Calculated properties

r2SCAN predicts that the (112̄3) face of palmierite-type Sr₃V₂O₈ has a specific surface energy of 0.77 J m⁻².
r2SCAN predicts that the (112̄0) face of LaSnBO₅ [P3₁, #144] (remark: may be polar) has a specific surface energy of 0.98 J m⁻².
r2SCAN gives the (11-1) surface of Cs3BP2 [C2/c] a specific surface energy of 0.17 J m⁻².
r2SCAN predicts that the (010) face of Sc₄Se₃S [Cmmm, #65] has a specific surface energy of 0.54 J m⁻².
r2SCAN predicts that the (210) face of Co₂Ge [Pnma, #62] has a specific surface energy of 1.41 J m⁻².
r2SCAN gives the (101) face of Ti₂Pt [I4/mmm, #139] a specific surface energy of 2.21 J m⁻².
r2SCAN gives the (213̄4) face of Ca₃IrO₆ [R3̄, #148] a specific surface energy of 1.14 J m⁻².
r2SCAN predicts that the (100) face of defect chalcopyrite HgIn₂Te₄ [I4̄, #82] has a specific surface energy of 0.33 J m⁻².